formula  symmetry  system  experiment  method  remark  conduction band minimum below the vacuum level [eV]
BaCaCdAs2  Cmc21  (100) surface, 4.4 Å film  -  r2SCAN+rVV10  -  1.74
In$_{2}$PAs  Pca2$_{1}$, no. 29  (1 1 0)-oriented surface, 10.3 Å slab  -  r2SCAN  -  4.43
Sn$_{2}$NiF$_{6}$  P$\bar{3}$, no. 147  nanosheet, 1-layer slab  -  HISS  -  2.45
Ga₃TeSeS  -  Al incorporated on the Ga sublattice (next to 1 Ga and 3 Se) in a sheet, 1 out of 18  -  HISS+SOC  doubtful  3.33
Mo5S3Se7  Cm  sheet, 2 layers  -  rVV10  doubtful  4.30
SnI$_{2}$O$_{6}$F$_{2}$  -  oxygen-site chlorine ($\mathrm{Cl_{O}}$) (site 1 of 3) in a sheet, 1 out of 18  -  HISS  doubtful  4.90
NaO  Cmce  (110) surface, 6.4 Å film  -  PBEsol  -  1.29
B$_{2}$PSb  R3m, no. 160  (11$\bar{2}$0)-oriented surface, 8.6 Å slab  -  TM  -  4.72
Hf$_{3}$Zr$_{2}$S$_{9}$Te  Cm, no. 8  nanosheet, 1-layer slab  -  r2SCAN+rVV10  -  5.08
SrBiO3  -  (11-20) film, about 12 Å thick (on the ordered crystal's own axes)  -  MS-B86bl  -  3.76
Sc$_{2}$PBi  P6$_{3}$/mmc, no. 194  (11$\bar{2}$0)-oriented surface, 3.8 Å slab  -  r2SCAN  -  4.72
BeTl$_{2}$SiTe$_{4}$  I$\bar{4}$2m, no. 121  (1 0 0)-oriented surface, 8.3 Å slab  -  HISS+SOC  -  5.08
tin dioxide  Fd$\bar{3}$m, no. 227  (0 0 1)-oriented surface, 9.0 Å slab  SnO2 (P42/mnm): electron affinity 4.8 eV  HSE06@PBE  -  4.88
Al5As3Sb2  Imm2  (010) surface, 10.4 Å film  -  r2SCAN  -  4.44
potassium manganese fluoride  -  thin film exposing the (100) face, thickness of about 9 Å, with substitution of the outermost F by H  -  HSE06  -  1.44
Cd$_{2}$Zn$_{3}$S$_{2}$Se$_{3}$  R3m, no. 160  (11$\bar{2}$0)-oriented surface, 6.0 Å slab  -  r2SCAN+D4  -  3.72
InGaTe2  -  sheet  -  PBEsol  doubtful  4.01
Tl$_{2}$Cu$_{2}$GeTe$_{4}$  Fmm2, no. 42  (1 1 0)-oriented surface, 4.1 Å slab  -  HISS  -  4.33
GaAlS3  Pnma  (010) surface, 7.1 Å film  -  HSE06  -  3.60
AuPS$_{2}$  Pm, no. 6  nanosheet, 1-layer slab  -  r2SCAN+D3(BJ)  doubtful  3.91
platinum diselenide  R$\bar{3}$m, no. 166  nanosheet, 2 layers thick  -  r2SCAN+rVV10  -  4.58
GaAlSe$_{3}$  -  neutral aluminum on the gallium site ($\mathrm{Al_{Ga}}$) in a sheet, calculated in a cell of 60 atoms  -  HSE06  -  3.79
PdSnSe4  P2/m  sheet, 1 layer  -  TM  -  5.09
Hg$_{2}$Zn$_{2}$S$_{3}$Te  P3m1, no. 156  (11$\bar{2}$0)-oriented surface, 10.1 Å slab  -  LDA  -  4.51
Cs$_{2}$CuBrCl$_{6}$  I4/mmm, no. 139  (1 0 0)-oriented surface, 11.2 Å slab  -  r2SCAN  -  6.18
InGaF6  R-3  (11-20) surface, 10.3 Å film  -  LDA  -  6.94
Cs$_{2}$OsCl$_{5}$Br  I4mm, no. 107  (1 0 0)-oriented surface, 7.3 Å slab  -  HSE06  -  4.63
Pb$_{3}$Sn$_{2}$S$_{3}$Se$_{2}$  I4mm, no. 107  (1 1 0)-oriented surface, 8.9 Å slab  -  r2SCAN  -  3.41
Al$_{2}$B$_{4}$N$_{5}$P  R3, no. 146  nanosheet, 2 layers thick  -  PBEsol+D3  doubtful  4.26
Cd$_{4}$HgS$_{4}$Te  Imm2, no. 44  (1 0 0)-oriented surface, 6.4 Å slab  -  r2SCAN  -  4.17
CsAc$_{2}$F$_{7}$  Cmmm, no. 65  (1 0 0)-oriented surface, 3.9 Å slab  -  HISS+SOC  -  1.95
BaRuPtO$_{6}$  P312, no. 149  (11$\bar{2}$0)-oriented surface, 10.5 Å slab  -  r2SCAN  -  5.33